Calculated properties

Calculations on SnIn7Ba2 (space group P-4m2) (pressure: 2 GPa) with PET-OMat-S (machine-learned potential) yield a volume of 30.0 Å³/atom.
Calculations on PtK2C6N6 (space group P-31m) with AM05 yield a hole mass (harmonic mean over directions) of 4.572 m_e.
Calculations on Ca2Sr2SiGe (space group Imma) (+3% (001) biaxial strain) with PBE0 yield a calculated band gap of 1.72 eV.
Calculations on RhPbRbF6 (space group F-43m) (pressure: 2 GPa) with LDA yield a hole mass (harmonic mean over directions) of 4.410 m_e.
Calculations on MnFeAu4Ga2 (space group P4/mmm) with LDA yield a formation energy of 0.05 eV/atom.
Calculations on Cd2Pd4Mg3 (space group P-3m1) with PBEsol yield a lowest optical phonon at the zone centre (negative if imaginary) of 52.07 cm⁻¹.
Calculations on delafossite InCuO2 (space group R-3m) (-1.5% [1-100] uniaxial strain) with PBEsol yield a calculated smallest direct gap of 0.691 eV.
With r2SCAN+rVV10, we obtain for Al3SbSeS2 (space group Cm) a density of states within about 0.2 eV of the Fermi level of 0.335 states/eV per atom.
With r²SCAN, we obtain for Ti3PbO7 (space group P2_1/m) (+1.5% [010] uniaxial strain) a lattice constant a of 6.577 Å, a lattice constant b of 3.871 Å, a lattice constant c of 10.70 Å, a density of 5.694 g/cm³, a mean distance to the nearest neighbour of 1.918 Å and a shortest distance from Ti to its first shell of neighbours of 1.771 Å. In the lab, unstrained Ti3PbO7 (monoclinic, P21/m) shows a density of 5790 kg/m³.
Calculations on Ga5In3N5As3 (space group Pmm2) with r²SCAN yield a reflectance at 589 nm of 24.27 %, a refractive index at 589 nm of 2.907 and an extinction coefficient at 193 nm of 2.016.
With r2SCANh, we obtain for C10H10Cl2CdN6O2 (space group P-1) a calculated smallest direct gap of 3.770 eV.
With PBEsol, we obtain for PdMnCo2 (space group P4/nmm) a lowest optical phonon at the zone centre (negative if imaginary) of 93.17 cm⁻¹.
Calculations on Ni2PtCo3W2 (space group Pmm2) (constrained to the Fe2Co3PtNi2 lattice) with PBEsol yield an elastic Debye temperature of 459.1 K.
Calculations on BaBiCuTe3 (space group Cmcm) with r²SCAN yield a formation energy of -0.81 eV/atom.
Calculations on NaCd2InS4 (space group Fmm2) with r²SCAN yield a volume of 26.0 Å³/atom.
With LDA, we obtain for AlGa4Y2BN8 (space group Amm2) (remark: doubtful: it includes the strain energy of another functional's geometry) a formation energy of -0.99 eV/atom.
With SCAN, we obtain for Al2Ga2Sb3As (space group P3m1) (remark: doubtful: the gap is so narrow that the bands may be inverted) a hole mass (harmonic mean over directions) of 0.113 m_e.
Calculations on C8H20Cu2I2N4S4 (space group P-1) with HSE06+D3 yield a calculated band gap of 3.31 eV.
Calculations on MnK2Br4 (space group I4/mmm) with r²SCAN (remark: not the ground state) yield a formation energy of -1.76 eV/atom.
With AM05, we obtain for CoWGe (space group Pnma) a density of states within about 0.4 eV of the Fermi level of 0.696 states/eV per atom.
Calculations on Al3Ni4W (space group I4/mmm) with PBEsol yield a formation energy of -0.41 eV/atom.
With HSE06, we obtain for Li3SbS4 (space group I4/mmm) (pressure: 6 GPa) (remark: doubtful: the average over energy may be far from the value at the Fermi level itself, and can even change the other way) a density of states within about 0.2 eV of the Fermi level of 0.227 states/eV per atom.
With PBEsol+DMFT, we obtain for SnCoMg (space group P4/nmm) a largest lasting moment of a d shell in the paramagnet of 0.255 μB, a largest instantaneous moment of a d shell of 1.371 μB and a mass enhancement of the quasiparticles of 1.423.
Calculations on Li2Y2SiS6 (space group Cc) with r2SCAN+SOC yield a volume of 22.1 Å³/atom.